Simulation summary

With r2SCAN+rVV10, we obtain for the band of the bend of OH bonded to Si (the 2nd highest in wavenumber of 3 such; one mode per cell) at the reacting site after the step O-H* + SiMe3(NC4H8) → O-SiMe2(NC4H8)* + CH4 on amorphous SiO2 slab bearing 4.1 OH per square nanometer of surface (computational cell 1.5 nm² in area) (remark: one small patch, and a learned potential made the glass; the product may have lower forms) a proportion of the band due to the named motion of 58 %.